| Formula | Symmetry | System | Functional | IP [eV] |
|---|---|---|---|---|
| Ga2Al2P3As (010) surface | Cm, No. 8 | 7.8 Å thick film | HSE06@PBE | 6.02 |
| Ge2Si (001) surface | C2/c, No. 15 | H-terminated 9.7 Å slab | r2SCAN meta-GGA | 4.69 |